DFT results

Task: estimate the DFT-HSE06 result for In6AlAs6Sb (R3m).
Answer: calculated energy separation between the highest filled and lowest empty states 0.119 eV

Task: estimate the DFT-HSE06 result for the NbNi8 (100) surface (No. 139) (11.2 Å thick).
Answer: D(E) averaged from about 0.2 eV below to about 0.2 eV above E_F 0.237 states/eV per atom, electron spin polarization in an energy window around E_F 19.32 % and largest single-site spin moment (m_max) 0.938 Bohr magnetons

Q: What does WC give for iodine at the chlorine position (I_Cl) (site 2 of 3) in β-Y2NCl3 (substituted fraction x = 1/18) (remark: doubtful: it includes the strain energy of another functional's geometry)?
A: The energy of substitution is 1.30 eV.

Task: estimate the DFT-r2SCAN result for the Sc3SnO (100) surface (No. 127) (9.2 Å thick).
Answer: surface energy 1.31 J m⁻²

Task: estimate the PET-OMat-S (machine-learned potential) result for La2Zn3Al6 (P-62m).
Answer: enthalpy of formation -0.38 eV atom⁻¹

Q: What does HSEsol give for the Ti2VMo2 (0001) surface (No. 166) (4.5 Å thick) (remark: doubtful: it includes the strain energy of another functional's geometry)?
A: The surface energy is 2.42 J m⁻².

Task: estimate the DFT-PBEsol result for a neutral C vacancy (next to 4 Nb and 2 Ti) in TiNb4TaC6 (P1) (36-atom cell).
Answer: D(E) averaged from about 0.4 eV below to about 0.4 eV above E_F 0.336 states/eV per atom

Task: estimate the DFT (LDA) result for antimony at the germanium position (Sb_Ge) (8-fold site) in Pd25Ge9 (No. 147) (substituted fraction x = 1/9).
Answer: D(E) averaged from about 0.4 eV below to about 0.4 eV above E_F 0.426 states/eV per atom